Calculated properties

Ti3SiO8 (P-4m2, #115) was studied in SevenNet-0 (machine-learned potential), where its cell volume per atom equals 23 Å³/atom.
Within r²SCAN, Br substituting for Se (BrSe) in CdHg2SeTe2 (P3m1, #156) (on 1 of 4 sublattice sites) is found to have an a-axis lattice constant of 4.608 angstrom, a c of 11.17 angstrom, an average distance from the dopant site to its 4 nearest neighbors of 3.064 angstrom and a change in average atomic volume of 2.862 %.
Within PBE+D3(BJ), a neutral interstitial Li atom (Li_i) in gamma-GaSe (28 atoms/cell) is found to have a maximum atomic displacement in the host lattice of 0.175 angstrom.
Within GGA-PBEsol, the (010) surface of HfZrS4 (P21/m) (5.6 Å film) is found to have a ⟨d_NN⟩ of 2.477 angstrom, a vertical distance between the film's topmost and bottommost nuclei of 4.321 angstrom and a min. internuclear distance of 2.409 angstrom.
Within PW91, N substituting for O (NO) (next to 2 Zr) in Pb2ZrTiO6 (Amm2, #38) (dopant: N, 8.33%) is found to have a M_tot per cell of 1 Bohr magnetons and a maximum atom-resolved spin moment of 0.659 Bohr magnetons.
Within r²SCAN, O substituting for N (ON) in W2AlN (P63/mmc, #194) (on 1 of 8 sublattice sites) (remark: doubtful: it includes the strain energy of another functional's geometry) is found to have an energy of substitution of -0.7 eV.
Within MACE-MPA-0 (machine-learned potential), MnTi2O4 (Fd-3m) is found to have a cell volume per atom of 12 Å³/atom.
Within PBE0@PBE, Na2TaNbO6 (11-20) (R-3, #148) (11.1 Å thick) is found to have a computed lowest direct band-gap energy E_dir of 5.440 eV.